compound	symmetry	theory	result	experiment
monoclinic Ag2ZnIn2S5	Cm	r2SCAN	crystal density 4.75 g/cm3; decomposition energy ΔEd (compound minus competing phases) 21 meV per atom; atomisation energy per atom 3.31 eV per atom	-
orthorhombic CdAlSbS	Pmn2_1	r2SCAN+rVV10	crystal density 4.54 g/cm3; decomposition energy ΔEd (compound minus competing phases) 37 meV per atom; atomisation energy per atom 3.29 eV per atom	-
Sr(NO3)2	Pa-3	r2SCAN	crystal density 3.00 g/cm3; decomposition energy ΔEd (compound minus competing phases) -354 meV per atom; atomisation energy per atom 4.33 eV per atom	density = 2.986 g/cm³ (single crystal, 293 K)
Cd3Te2S	Cc	r2SCAN	crystal density 5.47 g/cm3; decomposition energy ΔEd (compound minus competing phases) 20 meV per atom; atomisation energy per atom 2.41 eV per atom	-
tetragonal AgAlSiSe4	I-4	r2SCAN+rVV10	crystal density 4.55 g/cm3; decomposition energy ΔEd (compound minus competing phases) 6 meV per atom; atomisation energy per atom 3.84 eV per atom	-
cubic NiSi2 (nickel disilicide)	Fm-3m	r2SCAN	crystal density 4.88 g/cm3; decomposition energy ΔEd (compound minus competing phases) -27 meV per atom; density of states at the Fermi level 0.27 per eV per atom	density = 4.84 g/cm³ (C1 (CaF2 type))
orthorhombic Tl2TiO3	Pnma	r2SCAN	crystal density 7.22 g/cm3; decomposition energy ΔEd (compound minus competing phases) -49 meV per atom; atomisation energy per atom 4.97 eV per atom	-
monoclinic NiRuSe4	P2_1/c	PBEsol	crystal density 7.72 g/cm3; decomposition energy ΔEd (compound minus competing phases) 44 meV per atom; density of states at the Fermi level 0.60 per eV per atom	-
orthorhombic TaVB3	Cmcm	r2SCAN	crystal density 9.64 g/cm3; decomposition energy ΔEd (compound minus competing phases) 19 meV per atom; atomisation energy per atom 7.05 eV per atom; density of states at the Fermi level 0.35 per eV per atom	-
tetragonal Cu2BeGeS4	I-42m	r2SCAN	crystal density 4.08 g/cm3; decomposition energy ΔEd (compound minus competing phases) 26 meV per atom; atomisation energy per atom 4.00 eV per atom	-
CsCl-type lead selenide	-	r2SCAN+rVV10	crystal density 9.09 g/cm3; decomposition energy ΔEd (compound minus competing phases) 238 meV per atom; atomisation energy per atom 3.33 eV per atom; density of states at the Fermi level 0.31 per eV per atom	PbSe (Fm-3m): cohesive energy = 523 kJ/mol (heats of formation); PbSe (rock salt, Fm-3m): density = 8.3 g/cm³ (300 K)
monoclinic ZnInGaTeS3	P2/m	r2SCAN+rVV10	crystal density 4.69 g/cm3; atomisation energy per atom 3.47 eV per atom	-
monoclinic HfNF	P2_1/c	r2SCAN	crystal density 9.45 g/cm3; decomposition energy ΔEd (compound minus competing phases) -56 meV per atom; atomisation energy per atom 6.86 eV per atom	-
hexagonal U2Fe3Si	P6_3/mmc	PBEsol	crystal density 13.67 g/cm3; decomposition energy ΔEd (compound minus competing phases) -35 meV per atom; density of states at the Fermi level 0.98 per eV per atom	-
trigonal Ti3PO2	P-3m1	r2SCAN	crystal density 4.91 g/cm3; decomposition energy ΔEd (compound minus competing phases) 359 meV per atom; atomisation energy per atom 5.80 eV per atom; density of states at the Fermi level 0.48 per eV per atom	-
Nd2Ni2In	P4/mbm	r2SCAN+rVV10	crystal density 8.17 g/cm3; decomposition energy ΔEd (compound minus competing phases) 21 meV per atom; density of states at the Fermi level 0.63 per eV per atom	-
cubic ZnBe3Te4	P-43m	r2SCAN	crystal density 5.19 g/cm3; decomposition energy ΔEd (compound minus competing phases) 16 meV per atom; atomisation energy per atom 3.22 eV per atom	-
triclinic CaRuO4	P-1	r2SCAN	crystal density 4.45 g/cm3; decomposition energy ΔEd (compound minus competing phases) 14 meV per atom; atomisation energy per atom 5.10 eV per atom	-
Mg3Se2S	Cc	r2SCAN	crystal density 2.92 g/cm3; decomposition energy ΔEd (compound minus competing phases) 17 meV per atom; atomisation energy per atom 3.71 eV per atom	-
tetragonal CuHg2InS4	I-4	r2SCAN	crystal density 6.25 g/cm3; decomposition energy ΔEd (compound minus competing phases) 10 meV per atom; atomisation energy per atom 2.80 eV per atom; density of states at the Fermi level 0.00 per eV per atom	-
monoclinic Cd2ScSbO6	P2_1/c	r2SCAN	crystal density 6.79 g/cm3; decomposition energy ΔEd (compound minus competing phases) -20 meV per atom; atomisation energy per atom 4.66 eV per atom	-
cubic Ti2Ir6B	Fm-3m	r2SCAN	crystal density 17.00 g/cm3; decomposition energy ΔEd (compound minus competing phases) 5 meV per atom; atomisation energy per atom 7.21 eV per atom; density of states at the Fermi level 0.33 per eV per atom	-
Pt4V2O9	C2/c	r2SCAN+U	crystal density 9.22 g/cm3; decomposition energy ΔEd (compound minus competing phases) 192 meV per atom	-
YRh3C	Pm-3m	r2SCAN	crystal density 9.51 g/cm3; decomposition energy ΔEd (compound minus competing phases) 8 meV per atom; atomisation energy per atom 6.15 eV per atom; density of states at the Fermi level 0.09 per eV per atom	-
monoclinic Rb2PaF7	C2/c	r2SCAN+rVV10	crystal density 5.50 g/cm3; decomposition energy ΔEd (compound minus competing phases) -35 meV per atom; atomisation energy per atom 5.27 eV per atom	-
tetragonal Mn7Ni9	I4/mmm	r2SCAN	crystal density 8.13 g/cm3; decomposition energy ΔEd (compound minus competing phases) 30 meV per atom; atomisation energy per atom 4.27 eV per atom; density of states at the Fermi level 0.62 per eV per atom	-
Sr4Os6O19	I23	r2SCAN	crystal density 7.65 g/cm3; decomposition energy ΔEd (compound minus competing phases) -13 meV per atom; atomisation energy per atom 5.60 eV per atom	-
rhombohedral ordered Hf0.2Zr0.8N	R-3m	PBEsol	crystal density 8.69 g/cm3; decomposition energy ΔEd (compound minus competing phases) 12 meV per atom; density of states at the Fermi level 0.37 per eV per atom	-
cubic Tl3O4	Fd-3m	PBEsol	crystal density 10.02 g/cm3; decomposition energy ΔEd (compound minus competing phases) 18 meV per atom; density of states at the Fermi level 0.24 per eV per atom	-
monoclinic K3Ta12O31	Pm	r2SCAN	crystal density 7.68 g/cm3; decomposition energy ΔEd (compound minus competing phases) 78 meV per atom; atomisation energy per atom 7.01 eV per atom; density of states at the Fermi level 0.01 per eV per atom	-
Ruddlesden-Popper Ca4Ti3O10	-	r2SCAN+U+rVV10	crystal density 3.90 g/cm3; decomposition energy ΔEd (compound minus competing phases) 9 meV per atom	-
tetragonal ordered ScMg0.75Zn0.25	P4/mmm	PBEsol	crystal density 3.09 g/cm3; decomposition energy ΔEd (compound minus competing phases) 15 meV per atom; density of states at the Fermi level 1.34 per eV per atom	-